| crystal | symmetry | method | formation energy [eV/atom] |
|---|---|---|---|
| BaCa7Mn15BeP16 | Cm | DFT (r2SCAN) | -0.95 |
| triclinic LiB26N26 | P-1 | r2SCAN+D4 | -1.35 |
| AgF3 | P21/c | DFT (r2SCAN) | -1.15 |
| La2MoO6 | I-42m | hybrid DFT (HSE06) | -2.94 |
| triclinic Sn28O41Se | P1 | rev-vdW-DF2 | -1.55 |
| hexagonal ScZrRe3Al | P6_3mc | DFT (PBEsol) | -0.43 |
| Hf5W2C6O2 | R-3m | DFT (r2SCAN) | -1.25 |
| tetragonal Al2WN4 | I-4 | r2SCAN+rVV10 | -0.95 |